First-principles data

Si(100)-(2×1) surface with every dimer terminated by one H per atom, loaded with 2.5 HF/nm², in-plane supercell area: 1.18 nm2; rev-vdW-DF2//r2SCAN+rVV10 (remark: a rebuilt layer, which a real surface needn't reach; r2SCAN+rVV10 missed its lab check on level shifts); shift of the vacuum level from the unmodified surface, relative to the potential deep in the slab 0.31 eV
hydroxylated monoclinic HfO2(-111), with 2.3 terminal OH and 2.3 bridging OH per nm², after replacing 0.8 OH per nm² by Br, 1.31 nm² cell; HSE06//r2SCAN+rVV10; shift of the vacuum level from the unmodified surface, relative to the potential deep in the slab -0.15 eV